First-principles data

A substitutional C impurity at the Zr site in m-zirconia (neutral charge state, relaxed off-site C, interstitial-vacancy-like configuration) was studied in DFT-PBEsol, where its distance from C to Zr (the nearest Zr among the neighbors of C and of its starting site) equals 2.59 Å, its stretching force constant between C and Zr (the nearest Zr among the neighbors of C and of its starting site) equals 7.5 eV/Å², its distance from C to O (the 5th nearest O among the neighbors of C and of its starting site) equals 3.12 Å, its stretching force constant between C and O (the 5th nearest O among the neighbors of C and of its starting site) equals -0.9 eV/Å², its distance from C to O (the 6th nearest O among the neighbors of C and of its starting site) equals 3.26 Å and its stretching force constant between C and O (the 6th nearest O among the neighbors of C and of its starting site) equals -0.9 eV/Å².